First-principles data

## Ca+Mo co-substituted ZrO2 with the tetragonal P42/nmc structure (cation-site fractions: 6.25% Ca, 6.25% Mo), unstressed, disorder represented by a single Zr28Ca2Mo2O64 quasirandom cell
r2SCAN+rVV10 results
remark: this method missed its lab check
relative energy (polar Pca2_1 phase = 0): -20.7 meV per formula unit

## an As vacancy with added N near the interface of Al2O3 on cation-terminated In0.5Ga0.5As(001), 2.0 Å into the In0.5Ga0.5As from interface 1, the upper cation-terminated (001) face of In0.5Ga0.5As against Al2O3
r2SCAN results
remark: one site in one model; shallow levels aren't counted
charge state stable throughout the band gap of In0.5Ga0.5As: 0.00 e

## cubic magnesium oxide (Fm-3m), B-Sc pair (B(Mg)–Sc(Mg)), charge -1, spin 1/2, about Cs symmetry, nucleus: O with 5 Mg at 2.05 to 2.21 Å and 1 Sc at 2.13 Å, 2.96 Å from the atom with the most spin
HSE06 results
¹⁷O principal hyperfine coupling constant (smallest in magnitude): -12.5 MHz
intermediate-magnitude principal value of the ¹⁷O hyperfine tensor: -12.6 MHz
¹⁷O HFC principal value A_ii (greatest in magnitude): -25.5 MHz
core-polarization contribution to the ¹⁷O isotropic hyperfine coupling constant: 2.88 MHz

## single Cl atom adsorbed on monolayer hexagonal BN
rev-vdW-DF2 results
remark: the same calculation in r2SCAN+rVV10 missed its lab check on barriers
minimum activation energy for surface diffusion by hopping: 0.205 eV

## tetragonal ordered Mg0.5Zn0.5Se (P-4m2), substitutional K impurity at the Zn site, ordered alloy, under the most favorable growth conditions for the defect, Δμ_K = -2.2 eV and Δμ_Zn = -1.53 eV relative to the elemental phases
r2SCAN+rVV10 with HSE06 band edges results
remark: not converged with the cell's size; not checked against measurements
energy of formation for net charge +1 with the electron chemical potential at the VBM: 2.23 eV
energy of formation for net charge -1 with the electron chemical potential at the VBM: 2.96 eV
formation energy with the Fermi level at midgap: 1.48 eV

## amorphous Ga-Zn mixed oxide with a molar Ga-to-Zn ratio of 1:2, Zn atom (bonded to 4 O; 3.79 Å from the defect) at interstitial H (charge -1; as H on metal; nearest metals Zn at 1.6 Å, Zn at 1.6 Å, Ga at 3.0 Å, Zn at 3.5 Å and Zn at 3.6 Å)
HSE06 on r2SCAN geometries results
remark: such values missed their lab check; a learned potential made the glass; usually not the lowest form at this charge; includes a lasting rearrangement of the glass
⁶⁷Zn NMR quadrupolar coupling parameter C_Q: 23.2 MHz

## a-In–Ga–Zn–O with cation ratio In:Ga:Zn = 1:4:1, O atom (neighbours Ga at 1.83 Å (which has 4 O), Ga at 1.86 Å (3 O), In at 2.21 Å (6 O); 2.3 Å from the defect) at an O vacancy (charge 0; the missing O was bonded to 3 Ga; nearest metals Ga at 1.6 Å, Ga at 1.7 Å, Ga at 2.4 Å, Ga at 2.8 Å and Ga at 3.2 Å)
r2SCAN with half a core hole results
remark: such values missed their lab check; a learned potential made the glass
O K-edge onset energy relative to that of the same atom in the defect-free cell: -0.36 eV
change in oxygen K-edge X-ray absorption centroid energy from that of the same atom without the defect: -0.41 eV

## trigonal yttrium oxyfluoride, substitutional Pd impurity at the Y site
r2SCAN results
nearest-neighbour Pd–O distance, charge state -2: 2.10 Å
Pd off-site displacement, q = -2: 0.99 Å
nearest-neighbour Pd–O distance, charge state -3: 2.05 Å
Pd off-site displacement, q = -3: 1.11 Å

## amorphous Ga-Zn mixed oxide with a molar Ga-to-Zn ratio of 1:5, Zn atom (neighbours O at 1.90, 1.97 and 2.06 Å; H at 1.63 Å; nearest metal Zn at 2.83 Å; 1.63 Å from the defect) at an O vacancy holding one H (charge +1; as H on metal; the missing O was bonded to 1 Ga and 2 Zn; nearest metals Zn at 1.7 Å, Zn at 1.9 Å, Ga at 2.4 Å, Zn at 2.8 Å and Zn at 2.8 Å)
r2SCAN ΔSCF results
remark: not checked against measurements; a learned potential made the glass; without the cell's charged background, about 0.2 eV higher per unit of positive charge
Zn 2p core-level shift (CLS) from the mean Zn binding energy in the pristine film: 0.50 eV

## the reaction IrH(PF3)4* → Ir(PF3)4* + H* on Ir(111) precovered with 1.9 PF3 per nm², 1.61 nm² cell
harmonic transition-state theory on optB88-vdW//rev-vdW-DF2 results
remark: the same calculation in rev-vdW-DF2 missed its lab check on clean surfaces' barriers; an adsorbed state may be short-lived; only a state on top of the layer, and a chemisorbed one may have been missed; no saddle, as the path falls straight to the products; may be too fast, as any rise to the separated fragments isn't counted; further bonds break past the saddle
log10 k_fwd (s⁻¹) at 200 °C: 9.0
log10 k_fwd (s⁻¹) at 300 °C: 9.4
log10 k_fwd (s⁻¹) at 400 °C: 9.6

## the aqueous oxidation of the Ge-Si bond of Ge(SiH3)2(OH)-SiH3 (a cluster model of SiGe) by peracetic acid with HF, 3 further explicit waters, etchant at 1 mol/L, its parts already together, one-step oxidation
ωB97M-V/C-PCM//B3LYP-D4 results
remark: this method missed its lab check
ΔG of the reactant complex vs. separated reactants (25 °C): 19.8 kJ mol⁻¹
activation Gibbs energy ΔG‡ with respect to separated reactants, Ge–O and Si–O bonds forming, Ge–Si and O–O bonds breaking, H transfer, 25 °C: 72.5 kJ mol⁻¹
ΔG(separated reactants → product complex) at 25 °C: -430.5 kJ mol⁻¹

## amorphous Ga-Zn mixed oxide with a molar Ga-to-Zn ratio of 1:1, Zn atom (bonded to 4 O; 2.46 Å from the defect) at interstitial H (charge +1; as a hydroxyl; nearest metals Zn at 2.5 Å, Ga at 2.5 Å, Ga at 2.5 Å, Ga at 2.6 Å and Zn at 2.8 Å)
r2SCAN results
remark: not checked against measurements; a learned potential made the glass; includes a lasting rearrangement of the glass; without the cell's charged background, about 0.2 eV higher per unit of positive charge; with the core hole its sign may differ
Zn 1s binding energy shift without final-state effects, relative to the Zn average in the defect-free film: -0.29 eV
ΔE_B(Zn 1s, initial state) with respect to the same site in the defect-free cell: 0.02 eV

## amorphous In-Zn oxide (In:Zn = 1:5), O atom (bonded to 2 In and 2 Zn; 3.48 Å from the defect) at interstitial H (charge -1; as H on metal; nearest metals Zn at 1.7 Å, Zn at 1.7 Å, Zn at 2.1 Å, Zn at 2.6 Å and In at 3.1 Å)
r2SCAN results
remark: not checked against measurements; a learned potential made the glass; usually not the lowest form at this charge; without the cell's charged background, about 0.2 eV higher per unit of positive charge; with the core hole its sign may differ
O 1s binding energy shift without final-state effects, relative to the O average in the defect-free film: -0.06 eV
ΔE_B(O 1s, initial state) with respect to the same site in the defect-free cell: -0.18 eV

## cubic gallium arsenide (F-43m), interstitial Li atom at the As-type core of a perfect 60-degree dislocation, Burgers vector 1/2⟨110⟩, line along ⟨110⟩, glide plane (111), core structure: glide set, with a 5/7 ring and a single period, one defect per 16.0 Å of line
HSE06 on r2SCAN geometries results
remark: not checked against measurements
most stable charge state at the dislocation core with the Fermi level at mid-gap: 1 e
ground-state charge of the defect in bulk material away from the dislocation, E_F at the middle of the band gap: 1 e

## amorphous In-Ga-Zn oxide (In:Ga:Zn = 3:2:1), Ga atom (bonded to 4 O; 3.06 Å from the defect) at an O vacancy with one H 2.3 Å away (charge -1; as H on metal; the missing O was bonded to 2 In and 2 Ga; the metals nearest to the vacant site are In at 1.8 Å, Ga at 2.2 Å, In at 2.4 Å, Ga at 2.4 Å and In at 2.8 Å)
r2SCAN results
remark: not checked against measurements; a learned potential made the glass; metals trap two of the electrons, and in HSE06 such forms are almost never as stable as charge +1; without the cell's charged background, about 0.2 eV higher per unit of positive charge; with the core hole its sign may differ
Ga 1s binding energy shift without final-state effects, relative to the Ga average in the defect-free film: 0.14 eV
ΔE_B(Ga 1s, initial state) with respect to the same site in the defect-free cell: 0.08 eV

## the reaction Rh(C2H4)2(Cp)* → Rh(C2H4)2* + (Cp)* on Rh(211) precovered with 11.2 H per nm², 1.78 nm² cell
harmonic transition-state theory on optB88-vdW//rev-vdW-DF2 results
remark: the same calculation in rev-vdW-DF2 missed its lab check on clean surfaces' barriers; an adsorbate's ring lies on the surface, and has nearly left its metal; an adsorbed state may be short-lived; no saddle, as the path falls straight to the products; may be too fast, as any rise to the separated fragments isn't counted
log10 k_fwd (s⁻¹) at 200 °C: 12.2
log10 k_fwd (s⁻¹) at 300 °C: 12.4
log10 k_fwd (s⁻¹) at 400 °C: 12.6